## trimethylsilylated α-cristobalite SiO2(101) (2.4 OSiMe3/nm², 2.4 OH/nm²), C atom (in a molecule with no bond to the surface; bonded to 3 H and N; one of 4 alike) of intact adsorbed Zr(NEtMe)4, coverage 0.61 per nm²
r²SCAN ΔSCF on r²SCAN+rVV10 geometries results
remark: not checked against measurements; one of several forms of this termination
C 1s chemical shift relative to C bonded to 3 H and N in gaseous tetrakis(ethylmethylamido)zirconium, averaged over 4 such atoms: -0.78 eV
initial-state part of the C 1s shift (relative to C bonded to 3 H and N in gaseous Zr(NEtMe)4, a mean over 4 such atoms): -0.27 eV
final-state (screening) part of the C 1s shift (relative to C bonded to 3 H and N in gaseous Zr(NEtMe)4, a mean over 4 such atoms): -0.51 eV